Within DFT-r2SCAN, CsSr(CO3)2 (C2/c, #15) is found to have a product of resistivity and electron mean free path along the least favourable axis of 241 ×10⁻¹⁶ Ω m² and a degree of spin polarization of the current of -100 %. Within DFT-r2SCAN, LaRhN (P42/mmc) is found to have a product of resistivity and electron mean free path along the least favourable axis of 523 ×10⁻¹⁶ Ω m².